Compound, Symmetry, System, Functional, Remark, Substitution energy E_sub [eV]
Ge2S3Se, Cm, "As substituting for Se, 1 in 6", rVV10, -, 1.20
ZrHf₂Al₄C₆, No. 166, "zinc substitutional on aluminum (Zn_{Al}) (site 1 of 2), 1 in 16", DFT (r2SCAN), -, 2.16
SnAuNi₂, No. 139, "arsenic substitutional on tin (As_{Sn}), 1 in 8", DFT (PBEsol), -, 0.54
Nb₂TiC₂, No. 15, "phosphorus substitutional on carbon (P_{C}), 1 in 12", DFT (PBEsol), -, 1.10
V₃SrO₇, No. 59, "bismuth substitutional on vanadium (Bi_{V}) (9-fold site), 1 in 12", DFT (PBEsol), doubtful: the cell's symmetry or starting geometry may have kept it from a lower structure, 3.65
WTaN, No. 129, "antimony substitutional on tantalum (Sb_{Ta}), 1 in 8", hybrid DFT (HSE06), -, 5.61
ilmenite-type zinc metatitanate, No. 148, "germanium substitutional on titanium (Ge_{Ti}), 1 in 8", PET-OMat-S (machine-learned potential), -, 4.42
Ni₄PdSc, No. 216, "zirconium substitutional on scandium (Zr_{Sc}), 1 in 4", revTPSS, doubtful: it includes the strain energy of another functional's geometry, -0.46